crystal; symmetry; functional; 400–700 nm absorption cross section per volume of a sphere in water in the small-particle limit [μm²/μm³]; 700–1350 nm absorption cross section per volume of a sphere in water in the small-particle limit [μm²/μm³]
Ba2MgZn3Ge4; P-4m2; r²SCAN; 11; 7.7
SrCu2OSe; Cmcm, no. 63; r²SCAN; 8.0; 2.5
TaPd5Al; P4/mmm; r²SCAN; 7.5; 2.8
ScMg4Ga5; P4/mmm, no. 123; r²SCAN; 12; 1.7
Sc4AgAuGa2; R-3m, no. 166; r²SCAN; 17; 8.0
La2Rh2Al3; C2/m; r²SCAN; 18; 5.5
YRu6As4; P-6m2, no. 187; r²SCAN; 11; 4.4
Mg2Zn2In3; Cmmm, no. 65; r²SCAN; 6.2; 1.7
Pd2Pt7CuSb2; Cmmm, no. 65; r²SCAN; 13; 3.4
Co3Ni2; R-3m, no. 166; r²SCAN; 13; 3.5
TiPt7Si2; I4/mmm, no. 139; r²SCAN; 10; 3.4
SrMg22Ga6; Fm-3m; r²SCAN; 10; 3.3
ScPd2Ga; P63/mmc, no. 194; r²SCAN; 19; 6.5
Sr2Zn3Al4Sn; P-4m2, no. 115; r²SCAN; 10; 5.5
Cu3AsO4; I-42m, no. 121; r²SCAN; 13; 9.7
LaCuSbO; P4/nmm, no. 129; r²SCAN; 5.1; 18